Computed values

Compound & Space group & Case & Method & Remark & Result \\
\hline
clean β-Si$_3$N$_4$(0001) surface & - & N atom (in C6H18N3Ti; bonded to 2 C and Ti, and to Si of the surface; one of 2 alike) of reacted Ti(NMe2)4 (split into C6H18N3Ti (on N and Si) and C2H6N (on Si)), adsorption density 0.67 nm⁻² & HSE06 ΔSCF on r²SCAN+rVV10 geometries & not checked against measurements; the surface is metastable, as it has a lower form; other products may be lower & N 1s binding energy minus that of N bonded to 2 C and Ti in gas-phase Ti(NMe2)4 1.65 eV \\
α-cristobalite SiO$_2$(101) with 4.9 Q³ silanols/nm² & - & N atom (in C8H23N4Ta; bonded to 2 C and Ta; accepting an H bond from O; one of 3 alike) of the adsorbed product of the step O-Ta(NMe2)4* + H → O-Ta(NMe2)3(NMeCH2)* + H2 (earlier: Ta(NMe2)5 binds at O-H and loses NMe2 as HNMe2), adsorption density 0.61 nm⁻² & PBEsol ΔSCF on r²SCAN+rVV10 geometries & not checked against measurements; the product may have lower forms & N 1s core-level shift referenced to N with 2 C neighbours and one Ta neighbour in Ta(NMe2)5 vapour, averaged over 5 such atoms 0.63 eV \\
Si(001)–Si$_3$N$_4$ interface & - & N atom (bonded to 2 Si at 1.62 to 1.68 Å with an angle of 132°; 4.0 Å from the defect's centre; 0.4 Å into the amorphous Si3N4 from the interface) at a Si vacancy (charge 0; 2.5 Å into the Si from the interface) in a stack & PBEsol ΔSCF on HSE06 geometries & atoms' shifts narrowly missed their lab check; one small model of the interface; atoms move off their sites & defect-induced shift in the N 1s binding energy of the same atom 0.52 eV; ΔE$_B$^initial(N 1s) vs. the same atom without the defect 0.64 eV; final-state component of the N 1s CLS vs. the same atom in the defect-free cell -0.12 eV \\
Si$_3$N$_4$ on polar Al$_{0.25}$Ga$_{0.75}$N surfaces & - & N atom (bonded to 1 H at 1.02 Å, 1 Si at 1.71 Å and 1 Ga at 1.89 Å; 3.9 Å from the defect's centre; 1.2 Å into the amorphous Si3N4 from the interface at the metal face (0001) of Al0.25Ga0.75N) at interstitial H (charge -1; 0.9 Å into the amorphous Si3N4 from the interface at the metal face (0001) of Al0.25Ga0.75N) in a stack & PBEsol ΔSCF on HSE06 geometries & atoms' shifts narrowly missed their lab check; one small model of the interface; a bond of the stack has broken & defect-induced shift in the N 1s binding energy of the same atom -2.71 eV; ΔE$_B$^initial(N 1s) vs. the same atom without the defect -2.98 eV; final-state component of the N 1s CLS vs. the same atom in the defect-free cell 0.27 eV \\
clean Co(0001) surface & - & N atom (bonded to 3 Co of the surface) of adsorbed atomic N, adsorption density 1.19 nm⁻² & RPBE ΔSCF on r²SCAN+rVV10 geometries & not checked against measurements & shift in N 1s core ionisation energy (binding energy plus adsorbate-free surface work function) relative to nitrogen attached to 3 H in NH$_3$ gas -4.22 eV \\
pristine AlN (10-10) facet & - & N atom (in C3H8N; bonded to 2 C, and to Al of the surface) of reacted Hf(NEtMe)4 (split into C9H24HfN3 (on Al and N) and C3H8N (on Al)), adsorption density 0.59 nm⁻² & PBEsol ΔSCF on r²SCAN+rVV10 geometries & not checked against measurements; other products may be lower & N 1s binding energy shift vs. N bound to 2 C and Hf in gaseous TEMAH -0.02 eV \\
Si3N4 on the polar faces of GaN & - & N atom (bonded to 3 Si at 1.72 to 1.73 Å; 2.8 Å from the defect's centre; 3.5 Å into the amorphous Si3N4 from the interface at the Ga face (0001) of GaN) at an N vacancy (charge +3; 5.1 Å into the amorphous Si3N4 from the interface at the Ga face (0001) of GaN) in a stack & r²SCAN ΔSCF on HSE06 geometries & atoms' shifts narrowly missed their lab check; one small model of the interface; includes a wider rearrangement of the stack; a lower structure may be missing; includes this model's interface dipole & N 1s CLS vs. the mean BE in the defect-free GaN interior 1.32 eV \\
h-BN & P6$_3$/mmc, #194 & complex formed by B on the N site and B on the N site (B$_{N}$–B$_{N}$), at the measured lattice, charge 0, atom: N with 3 B at 1.39 to 1.42 Å, 2.5 Å from the defect & HSE06 ΔSCF on r²SCAN geometries & such values missed their lab check & ΔE$_B$(N 1s) relative to the perfect crystal -0.77 eV \\
clean Pt(111) surface & - & N atom (in NH2; bonded to 2 H, and to 2 Pt of the surface) of the adsorbed product of the step NH3 → NH2* + H* (NH3 dissociates at a bond to H), adsorption density 0.94 nm⁻² & r²SCAN ΔSCF on r²SCAN+rVV10 geometries & not checked against measurements; the program warned about the relaxation's electronic state; the product may have lower forms & shift in N 1s core ionisation energy (binding energy plus adsorbate-free surface work function) relative to nitrogen attached to 3 H in NH$_3$ gas -1.41 eV; initial-state N 1s binding energy shift (vs. N bound to 3 H in gaseous NH$_3$, work function of the adsorbate-free surface added) 3.55 eV; final-state (FS) term of the N 1s CLS (ref. N bound to 3 H in NH$_3$ gas, adsorbate-free surface WF added) -4.96 eV \\
(001)-oriented monoclinic HfO$_2$ between (001)-oriented TaN electrodes & - & N atom (bonded to 3 Ta at 2.06 to 2.68 Å and 2 Hf at 2.10 to 2.15 Å; 0.8 Å from the defect's centre; 1.5 Å into the monoclinic HfO2(001) from the electrode's outer plane) at an O vacancy (1.9 Å into the monoclinic HfO2(001) from the electrode's outer plane) in a stack & LAK ΔSCF on r²SCAN geometries & atoms' shifts narrowly missed their lab check; one small model of the interface; the stack has a lower, rebuilt form; atoms move off their sites & defect-induced shift in the N 1s binding energy of the same atom -0.85 eV \\
hydroxyl-terminated hexagonal La$_2$O$_3$(0001) with a surface OH density of 10.0 nm⁻² & - & N atom (in C6H19N3OTa; bonded to 2 C and Ta; accepting an H bond from O; one of 2 alike) of the adsorbed product of the step O-Ta(NMe2)4* + H2O → O-Ta(NMe2)3(OH)* + HNMe2 (earlier: Ta(NMe2)5 binds at O-H and loses NMe2 as HNMe2), adsorption density 0.83 nm⁻² & HSE06 ΔSCF on r²SCAN+rVV10 geometries & not checked against measurements; one of several forms of this termination; the surface is metastable, as it has a lower form; the product may have lower forms; a little less sure, as it converged slowly & N 1s core-level shift referenced to N with 2 C neighbours and one Ta neighbour in Ta(NMe2)5 vapour, averaged over 5 such atoms -1.52 eV \\
hydroxylated (-111) face of monoclinic-phase ZrO$_2$ bearing 4.5 bridging OH groups per square nanometer & - & N atom (bonded to 2 C and Hf; one of 2 alike) of intact adsorbed Hf(NMe2)4, adsorption density 0.75 nm⁻² & HSE06 ΔSCF on r²SCAN+rVV10 geometries & not checked against measurements; a bond of the surface opens & N 1s CLS vs. the N site with one Hf and 2 C as bonded neighbours in gas-phase TDMAHf -0.80 eV \\